Computed values

α-cristobalite SiO2(101) with 4.9 single silanols per nm², C atom (in C2H8NOSi; bonded to 3 H and N; one of 2 alike) of the adsorbed product of the step O-SiH(NMe2)2* + H2O → O-SiH(NMe2)(OH)* + HNMe2 (earlier: SiH(NMe2)3 binds at O-H and loses NMe2 as HNMe2), coverage 0.61 per nm²; HSE06 ΔSCF on r²SCAN+rVV10 geometries (remark: not checked against measurements; the product may have lower forms); core-level C 1s binding-energy shift (relative to C bonded to 3 H and N in gaseous SiH(NMe2)3): 0.20 eV
In–P bond cleavage in InCl2(H2O)-PH2 (a cluster model of InP) by HCl in aqueous solution, pathway with the new ligand coordinating to the metal first, 3 additional explicit waters, preformed etchant complex at 1 mol/L; r²SCAN-D4/SMD//B3LYP-D4 (remark: this method missed its lab check; includes the metal's uptake of water; the metal may hold too few waters); Gibbs energy of the product complex relative to the separated reactants (25 °C): -24.6 kJ/mol